Computed values

Within DFT (r2SCAN), calcium magnesium metasilicate diopside is found to have a calculated band gap of 6.0 eV. Within DFT (r2SCAN), Gd₃In₅O₁₂ (Ia3̄d) (remark: the magnetic order is undecided) is found to have a magnetization M of 1.1 Bohr magnetons per atom. Within r2SCAN's bands fitted to HSE06's (with spin-orbit coupling), ordered MoSe₀.₅S₁.₅ (P3m1) is found to have a HSE06+SOC band gap of the bands used of 1.16 eV. The (110) face of GeH₃Cl (chlorogermane) (Cmc2₁) was studied in r2SCAN+rVV10, where its surface energy γ equals 0.1 J/m2.